Simulation summary

r2SCAN+rVV10 run on single Al atom adsorbed at a close-packed step of Ag(100) finished: nearest-neighbour distance to Ag at the foot of the step = 2.59 Å, Bader charge at the foot of the step = 0.95 e, unsigned Hirshfeld atomic spin moment at the foot of the step = 0.00 Bohr magnetons